Calculations on an oxygen–hydrogen defect pair (O_i–H_i) in Si (charge -1, Cs symmetry, local vibrational mode: the highest of 5, mainly a stretch of Si-H) with HSE06 at r2SCAN's lattice yield a vibrational wavenumber in the harmonic approximation using a cell with 64 sites and a single k point of 1367 cm⁻¹.